Computed values

Zn4SeS3 (P-43m), interstitial Fe, an ordered alloy by r2SCAN → Fe–S nearest-neighbour bond length for charge +3 2.28 angstrom, Fe–S nearest-neighbour bond length for charge +2 2.33 angstrom, Fe–S nearest-neighbour bond length for charge +1 2.35 angstrom, Fe–S nearest-neighbour bond length for charge 0 2.30 angstrom